At the HSE06 level, a neutral missing zinc atom (site 1 of 5) in Cd₂S₇Zn₅ [R3m, rhombohedral] (pure-element reservoirs, 42-atom supercell) (remark: doubtful: it includes the strain energy of another functional's geometry) shows a defect formation energy of 5.3 eV.
At the r2SCAN+rVV10 level, a neutral missing selenium atom (site 3 of 4) in Pt₃Se₈Sn [C2/m, monoclinic] (pure-element reservoirs, 24-atom supercell) shows a defect formation energy of 2.3 eV.
At the SevenNet-0 (machine-learned potential) level, a neutral missing magnesium atom in ordered Mg₀.₅Zn₀.₅Sc [P4/mmm, tetragonal] (pure-element reservoirs, 32-atom supercell) shows a defect formation energy of 1.2 eV.
At the PBEsol level, a neutral missing aluminum atom (2-fold site) in Al₉BaFe₂ [P6/mmm, hexagonal] (pure-element reservoirs, 24-atom supercell) shows a defect formation energy of 2.8 eV.
According to PBEsol, a neutral missing oxygen atom (site 1 of 4) in HfO₈TiW₂ [Imm2, orthorhombic] (pure-element reservoirs, 36-atom supercell) (remark: doubtful: the cell isn't fully relaxed) has a defect formation energy of 5.7 eV.
At the r2SCAN level, a neutral missing molybdenum atom in C₄MoSi₃ [Pmm2, orthorhombic] (pure-element reservoirs, 32-atom supercell) shows a defect formation energy of 2.3 eV.
At the LDA level, a neutral Si interstitial in SnGe11Si2 [Cm] (42-atom cell, from the pure elements) (remark: doubtful: it includes the strain energy of another functional's geometry) shows a defect formation energy of 2.8 eV.
At the r2SCAN+D4 level, a neutral missing sulfur atom (site 1 of 2) in alpha-BaCu₂S₂ (pure-element reservoirs, 40-atom supercell) shows a defect formation energy of 3.8 eV.
At the MACE-MPA-0+D3(BJ) (machine-learned potential) level, a neutral titanium self-interstitial in CaO₆PbTi₂ [Amm2, orthorhombic] (pure-element reservoirs, 40-atom supercell) shows a defect formation energy of 1.6 eV.
At the HSE06 level, a neutral missing niobium atom in ordered Ta₁.₇₅Nb₀.₂₅N [P3m1, trigonal] (pure-element reservoirs, 48-atom supercell) (remark: doubtful: it includes the strain energy of another functional's geometry) shows a defect formation energy of 2.9 eV.
According to r2SCAN+D3(BJ)-ATM, neutral titanium on the potassium site (site 1 of 2) in K₂N₄TiW [I-4, tetragonal] (pure-element reservoirs, 40-atom supercell) (remark: doubtful: it includes the strain energy of another functional's geometry) has a defect formation energy of 3.4 eV.
At the PET-OMat-S (machine-learned potential) level, a neutral missing platinum atom (site 4 of 5) in Pt₁₂Sn₃Ti [P4/mmm, tetragonal] (pure-element reservoirs, 32-atom supercell) shows a defect formation energy of 1.3 eV.
At the PBEsol level, neutral nitrogen on the carbon site (site 2 of 2) in C₄Hf₅N [C2/m, monoclinic] (pure-element reservoirs, 30-atom supercell) shows a defect formation energy of -1.9 eV.
At the PBEsol level, a neutral missing sulfur atom in Ag₂LiS₄Sb [I-4, tetragonal] (pure-element reservoirs, 32-atom supercell) shows a defect formation energy of 0.6 eV.
According to SevenNet-0 (machine-learned potential), a neutral missing iron atom in CaFe₂Ni₃ [P6/mmm, hexagonal] (pure-element reservoirs, 36-atom supercell) has a defect formation energy of 0.3 eV.
At the PBEsol level, a neutral missing thorium atom in CuKS₃Th [Cmcm, orthorhombic] (pure-element reservoirs, 36-atom supercell) shows a defect formation energy of 9.9 eV.
According to PBEsol, a neutral missing tungsten atom in IrMo₃RuW₃ [R3, rhombohedral] (pure-element reservoirs, 32-atom supercell) has a defect formation energy of 2.6 eV.
According to PET-OMat-S (machine-learned potential), neutral platinum on the nickel site in Al₄CoNi₂Pt [I4/mmm, tetragonal] (pure-element reservoirs, 32-atom supercell) has a defect formation energy of -0.7 eV.
At the PET-OMat-S (machine-learned potential) level, a neutral N interstitial in Pd9Au2Ag [P4/mmm] (24-atom cell, from the pure elements) shows a defect formation energy of 2.3 eV.
According to r2SCAN, a neutral Cu-on-Al antisite (10-fold site) in YbCu4Al8 [Immm] (26-atom cell, from the pure elements) has a defect formation energy of -0.4 eV.
According to r2SCAN+SOC, neutral lanthanum on the barium site in BaLaTe₂ [R3m, rhombohedral] (pure-element reservoirs, 28-atom supercell) (remark: doubtful: it includes the strain energy of another functional's geometry) has a defect formation energy of 0.7 eV.
At the PET-OMAD-S (machine-learned potential) level, neutral lithium on the indium site in GaInLi₂Te₄ [I-4, tetragonal] (pure-element reservoirs, 40-atom supercell) shows a defect formation energy of 0.8 eV.
According to r2SCAN, a neutral missing cesium atom in CsCu₄S₃ [P4/mmm, tetragonal] (pure-element reservoirs, 32-atom supercell) has a defect formation energy of 2.5 eV.
According to HSE06, a neutral interstitial hydrogen atom in Ga₅O₈Zn [I-4m2, tetragonal] (pure-element reservoirs, 28-atom supercell) (remark: doubtful: it includes the strain energy of another functional's geometry) has a defect formation energy of 0.3 eV.